First-principles data

Y2O2BrCl (P4mm); r2SCAN+rVV10; net magnetic moment μ: 0.00 Bohr magnetons per atom
Bi2ClO4Sc (No. 123), start: r²SCAN; GW (G0W0@r2SCAN); calculated bandgap energy: 3.09 eV